Calculated properties

* the reaction CH3CH2CHC* → CH3CHCHC* + H* on Mo/Si-terminated tetragonal MoSi2(110): harmonic transition-state theory on r2SCAN+rVV10//rev-vdW-DF2 (remark: the same calculation in rev-vdW-DF2 missed its lab check on barriers) log10 k_fwd (s⁻¹) at 200 °C 7.7, log10 k_fwd (s⁻¹) at 300 °C 8.5, log10 k_fwd (s⁻¹) at 400 °C 9.1, base-10 logarithm of the per-site reverse rate constant in s⁻¹ at 300 °C and unit coverages 7.8
* the reaction CH3OH* → CH3O* + H* on Mo(321) precovered with 1.8 acac per nm², 1.67 nm² cell, acac: acetylacetonate: harmonic transition-state theory on RPBE//rev-vdW-DF2 (remark: the layer has a lower arrangement that the search missed) log10 k_fwd (s⁻¹) at 200 °C 3.6, log10 k_fwd (s⁻¹) at 300 °C 5.2, log10 k_fwd (s⁻¹) at 400 °C 6.4, base-10 logarithm of the per-site reverse rate constant in s⁻¹ at 300 °C and unit coverages -7.0
* the reaction Si2Cl6* → SiCl2SiCl3* + Cl* on Ni/Si-terminated NiSi(111) precovered with 1.9 acac per nm², 1.54 nm² cell, acac: acetylacetonate: harmonic transition-state theory on rev-vdW-DF2 (remark: this method missed its lab check on clean surfaces' barriers; may be too fast, as any rise to the separated fragments isn't counted) log10 k_fwd (s⁻¹) at 200 °C 3.0, log10 k_fwd (s⁻¹) at 300 °C 4.6, log10 k_fwd (s⁻¹) at 400 °C 5.7, log10 of the reactive sticking probability at 300 °C, assuming no blocking by the layer -7.4
* the reaction AlH2(Me-amd)* → AlH2* + Me-amd* on Cu(111), Me-amd: N,N'-dimethylacetamidinate: harmonic transition-state theory on RPBE//rev-vdW-DF2 (remark: DFT didn't follow the whole path; the reactant is unbound in this method, so this means little) log10 k_fwd (s⁻¹) at 200 °C 7.1, log10 k_fwd (s⁻¹) at 300 °C 8.2, log10 k_fwd (s⁻¹) at 400 °C 9.0
* reaction Ni(CH2CHCH2)(Cp)* → Ni(Cp)* + CH2CHCH2* on Al/Ni-terminated NiAl(110) precovered with 4.3 C2H5 per nm², periodic surface cell of 0.94 square nanometres: harmonic transition-state theory on r2SCAN+rVV10//rev-vdW-DF2 (remark: the same calculation in rev-vdW-DF2 missed its lab check on clean surfaces' barriers; the layer rearranges into a higher form than its reference, and a lower one may exist; DFT didn't follow the whole path; may be too fast, as any rise to the separated fragments isn't counted) log10 k_fwd (s⁻¹) at 200 °C -5.0, log10 k_fwd (s⁻¹) at 300 °C -2.0, log10 k_fwd (s⁻¹) at 400 °C 0.1, log10 of the reactive sticking probability at 300 °C, assuming no blocking by the layer -13.4
* reaction Ru(cymene)(chd)* + O* → Ru(chd)* + cyclo[C(CH(CH3)2)CHCHC(CH3)(O)CHCH]* on Ru(10-11), chd: 1,3-cyclohexadiene, cymene: p-cymene: harmonic transition-state theory on r2SCAN+rVV10//rev-vdW-DF2 (remark: the same calculation in rev-vdW-DF2 missed its lab check on barriers; the path may rise further; only an estimate, as no saddle converged) log10 of the forward rate constant in s⁻¹ at 200 °C, per site at unit coverages -5.4, log10 of the forward rate constant in s⁻¹ at 300 °C, per site at unit coverages -2.2, log10 of the forward rate constant in s⁻¹ at 400 °C, per site at unit coverages 0.1
* the reaction Rh(CH2CHCH2)(CO)2* → Rh(CH2CHCH2)(CO)* + CO* on Rh(211) precovered with 7.5 CO per nm², 1.07 nm² cell: harmonic transition-state theory on r2SCAN+rVV10//rev-vdW-DF2 (remark: the same calculation in rev-vdW-DF2 missed its lab check on clean surfaces' barriers; the layer rearranges into a higher form than its reference, and a lower one may exist; the slab's lower magnetic state isn't used; may be too fast, as any rise to the separated fragments isn't counted) log10 k_fwd (s⁻¹) at 200 °C 8.0, log10 k_fwd (s⁻¹) at 300 °C 8.9, log10 k_fwd (s⁻¹) at 400 °C 9.5
* reaction Cu(P(CH3)3)(acac)* → Cu(acac)* + P(CH3)3* on Al/Cu-terminated η2-CuAl(001) (axes b < c < a), acac: acetylacetonate: harmonic transition-state theory on rev-vdW-DF2 (remark: this method missed its lab check on barriers) log10 k_fwd (s⁻¹) at 200 °C 4.5, log10 k_fwd (s⁻¹) at 300 °C 5.9, log10 k_fwd (s⁻¹) at 400 °C 6.9, base-10 logarithm of the per-site reverse rate constant in s⁻¹ at 300 °C and unit coverages 4.4, log10 of the reactive uptake coefficient per gas-surface collision at T = 300 °C 0.0
* reaction Co(acac)2* → Co(CH3C(O)CHC(CH2)O)(acac)* + H* on Co/Si-terminated CoSi(100) precovered with 2.6 N(CH3)2 per nm², 1.56 nm² cell, acac: acetylacetonate: harmonic transition-state theory on RPBE//rev-vdW-DF2 (remark: may be too fast, as any rise to the separated fragments isn't counted; the reactant is unbound in this method, so this means little) log10 k_fwd (s⁻¹) at 200 °C -3.9, log10 k_fwd (s⁻¹) at 300 °C -1.3, log10 k_fwd (s⁻¹) at 400 °C 0.6
* reaction Ru(Me-amd)2* + H* → Ru(Me-amd)* + HMe-amd* on Al/Ru-terminated RuAl(110), HMe-amd: N,N'-dimethylacetamidine, Me-amd: N,N'-dimethylacetamidinate: harmonic transition-state theory on optB88-vdW//rev-vdW-DF2 (remark: the same calculation in rev-vdW-DF2 missed its lab check on barriers; the saddle is only one stage's, and another may be higher; the barrier may be far too high, as the path may not begin at the reactant's lowest pose; DFT didn't follow the whole path) log10 of the forward rate constant in s⁻¹ at 200 °C, per site at unit coverages -10.7, log10 of the forward rate constant in s⁻¹ at 300 °C, per site at unit coverages -6.4, log10 of the forward rate constant in s⁻¹ at 400 °C, per site at unit coverages -3.4, base-10 logarithm of the per-site reverse rate constant in s⁻¹ at 300 °C and unit coverages -0.9
* reaction Al(N(CH3)2)2(Cp)* → Al(N(CH3)2)2* + (Cp)* on Al/Cu-terminated θ-CuAl2(101): harmonic transition-state theory on RPBE//rev-vdW-DF2 (remark: the surface itself rearranges; the saddle has no imaginary mode on a rigid slab) log10 k_fwd (s⁻¹) at 200 °C 10.6, log10 k_fwd (s⁻¹) at 300 °C 11.1, log10 k_fwd (s⁻¹) at 400 °C 11.4
* bond-breaking step H₂O₂* → OOH* + hydrogen adatom on iridium (111) with a preadsorbed CO density of 7.8 nm⁻², periodic surface cell of 1.03 square nanometres: harmonic transition-state theory on optB88-vdW//rev-vdW-DF2 (remark: the same calculation in rev-vdW-DF2 missed its lab check on clean surfaces' barriers; the layer rearranges into a higher form than its reference, and a lower one may exist) log10 k_fwd (s⁻¹) at 200 °C 8.4, log10 k_fwd (s⁻¹) at 300 °C 9.3, log10 k_fwd (s⁻¹) at 400 °C 9.9